First-principles data

compound, functional, conduction band step from the first layer to the second layer [eV], valence band step from the second layer to the first layer [eV], calculated energy gap of the first layer [eV], calculated energy gap of the second layer [eV]
Si1−xSnx (x = 0.03125)/Si1−xGex (x = 0.8125) heterojunction (substrate: Si(110)), HSE06 + spin-orbit coupling, 0.158, -0.725, 0.948, 0.381